At the v2-sregTM level, a neutral Sc-on-Y antisite (Sc(Y)) (site 2 of 2) in ScY₃La₂Te₆ in P-1 (36-atom cell) shows a DOS near EF (about ±0.4 eV) of 0.716 states/eV per atom.